First-principles data

formula	system	functional	remark	dissociation energy D_0 [eV]
gas-phase dissociation MoCl2(PMe3)2⁺ → MoCl(PMe3)2 + Cl⁺	-	ωB97M-V//ωB97X-D3(BJ)	not checked against measurements; a ground state's spin is unsure	11.65
gas-phase dissociation Nb(NtBu)Cl3⁺ → Nb(NtBu)Cl2 + Cl⁺	-	ωB97M-V//ωB97X-D3(BJ)	not checked against measurements	8.12
the gas-phase dissociation ReBr5⁺ → ReBr4 + Br⁺	-	ωB97M-V//ωB97X-D3(BJ)	not checked against measurements; far from the other functionals	4.35
the gas-phase dissociation GaH2I⁻ → GaHI⁻ + H	-	ωB97M-V//ωB97X-D3(BJ)	not checked against measurements	1.96
gas-phase fragmentation [SiBr2I2]⁺ (rearranged structure) → Br⁺ + SiBrI2	-	ωB97M-V//ωB97X-D3(BJ)	not checked against measurements	6.00
gas-phase dissociation SiI(OMe)2⁺ → Si(OMe)2⁺ + I	-	ωB97M-V//ωB97X-D3(BJ)	not checked against measurements	3.25
fragmentation of gas-phase Mo(CO)2(NH3)⁺ to CO⁺ and neutral Mo(CO)(NH3)	-	ωB97M-V//ωB97X-D3(BJ)	not checked against measurements; unsure, as CCSD(T) disagrees; a ground state's spin is unsure	9.86
the gas-phase dissociation MoO2Br2⁻ → MoOBr2⁻ + O	-	ωB97M-V//ωB97X-D3(BJ)	not checked against measurements; unsure, as CCSD(T) disagrees	6.31
gas-phase dissociation Ni(MeCp)(OH)⁺ → Ni(OH)⁺ + MeCp	-	ωB97M-V//ωB97X-D3(BJ)	not checked against measurements; spin-contaminated	3.88
gas-phase dissociation Si(NHSiMe3)⁺ → Si⁺ + NHSiMe3	-	ωB97M-V//ωB97X-D3(BJ)	not checked against measurements	6.61
neutral loss of H from rearranged gaseous SiH3O⁺ yielding the fragment ion Si(O)H2⁺	parent molecule: siloxy radical	ωB97M-V//ωB97X-D3(BJ)	not checked against measurements	5.58
the gas-phase dissociation CHF2CF2CHF2⁺ → CHF2CF2⁺ + CHF2	parent molecule: 1,1,2,2,3,3-hexafluoropropane	ωB97M-V//ωB97X-D3(BJ)	not checked against measurements	1.33
gas-phase dissociation TiCpBr3⁺ → TiBr3 + Cp⁺	-	ωB97M-V//ωB97X-D3(BJ)	not checked against measurements	2.07
gas-phase dissociation Si(OtBu)⁺ → Si⁺ + OtBu	-	ωB97M-V//ωB97X-D3(BJ)	not checked against measurements	6.84
gas-phase cleavage of the parent ion GaH3(OH2)⁺ into the fragment ion GaH2(OH2)⁺ and atomic H	-	ωB97M-V//ωB97X-D3(BJ)	not checked against measurements	0.03
gas-phase dissociation InMe3(SMe2)⁺ → InMe3⁺ + Me2S	-	ωB97M-V//ωB97X-D3(BJ)	not checked against measurements	1.17